According to r²SCAN+rVV10, monoclinic PbSn3S4 in Pm has an electron mass (at 18° from [10−1]) of 0.088 m_e, an electron mass (along b) of 0.74 m_e and an electron mass (along [101]) of 1.1 m_e.
According to r²SCAN+rVV10, orthorhombic BaLaCuSe3 in Cmcm has an electron mass (along a) of 0.40 m_e, an electron mass (along b) of 0.83 m_e and an electron mass (along c) of 0.96 m_e.
At the r²SCAN+rVV10 level, monoclinic Cs2ThCl8 in C2/m shows an electron mass (at 2° from [101]) of 11 m_e.
According to r²SCAN, Pb8O3(B2O5)(BO3)2 in Aea2 has an electron mass (along c) of 0.71 m_e, an electron mass (along a) of 0.84 m_e and an electron mass (along b) of 1.6 m_e.
According to r²SCAN+rVV10, tetragonal C8H24O4P2S in P42/nmc has an electron mass (in the ab plane) of 1.8 m_e and an electron mass (along c) of 20 m_e.
At the r²SCAN+U level, Mn2O(PO4) in P-1 shows an electron mass (at 17° from [11−1]) of 4.7 m_e and an electron mass (at 8° from [1−11]) of 10 m_e.
At the r²SCAN+U level, triclinic Mn5Fe(PO4)6 in P1 shows an electron mass (at 3° from [1−10]) of 0.75 m_e and an electron mass (at 3° from [110]) of 0.95 m_e.
At the r²SCAN+rVV10 level, triclinic C16H26FeSe2Si2 in P-1 shows an electron mass (at 2° from c) of 4.5 m_e.
At the r²SCAN+rVV10 level, rhombohedral As2Te2Se in R-3m shows an electron mass (in the ab plane) of 0.098 m_e and an electron mass (along c) of 0.34 m_e.
According to r²SCAN+rVV10, monoclinic C17H16O2 in P21 has an electron mass (along a) of 5.1 m_e and an electron mass (along b) of 36 m_e.
At the r²SCAN+rVV10 level, C14H24F4N4Ti in P-1 shows an electron mass (along a) of 18 m_e.
According to r²SCAN, rhombohedral Y2CSe in R3m has an electron mass (in the ab plane) of 0.27 m_e and an electron mass (along c) of 0.65 m_e.